Simulation summary

## In2Ga4AsP5 (Cm)
PBEsol results
average electron effective mass: 0.09 m_0

## tetragonal hafnia, (100) facet, 9.0 Å film
HSEsol results
E_vac − E_CBM: 1.65 eV
observed: HfO2 (phase not stated): electron affinity = 2.5 eV

## Cd5HgS6 (Cm), (010) surface, 6.3 Å film
LDA results
remark: doubtful: it includes the strain energy of another functional's geometry
specific surface energy: 0.61 J m⁻²

## ε-Cu3Sn (Pmmn), (100) surface, 4.3 Å film
PET-MAD-S 1.6 (machine-learned potential) results
specific surface energy: 1.05 J m⁻²